Calculated properties

- CsGdSeS (space group P2/m, #10): HSE formation energy -1.95 eV/atom
- Mo2W2S5Te3 (space group P3m1): DFT-LDA (remark: doubtful: it includes the strain energy of another functional's geometry) formation energy -0.66 eV/atom
- Mo2Cu3Ni3 (space group P-6m2, #187): PET-OMat-S (machine-learned potential) formation energy 0.21 eV/atom
- Ti3Ag (space group Pm-3m): MACE-MPA-0 (machine-learned potential) formation energy 0.09 eV/atom
- SrB2PbO6 (space group R-3): BEEF-vdW formation energy -2.22 eV/atom
- InAu3O6 (space group P-1, #2): MACE-MPA-0+D3(BJ) (machine-learned potential) formation energy -0.59 eV/atom
- Mo5Al2C3 (space group R-3m): r²SCAN formation energy -0.13 eV/atom
- Ag3AuCd2Ge2S4Se4 (space group C2, #5): PET-MAD-S 1.6 (machine-learned potential) formation energy -0.38 eV/atom
- NiAuAl4 (space group P3m1, #156): MS-B86bl formation energy -0.25 eV/atom
- C5H6N2S5 (space group P-1, #2): r²SCAN+D3(BJ) formation energy -0.04 eV/atom
- TaNiAgAl (space group F-43m): DFT-LDA formation energy -0.03 eV/atom
- TlTiSe2 (space group C2/c, #15): GGA-PBEsol formation energy -0.72 eV/atom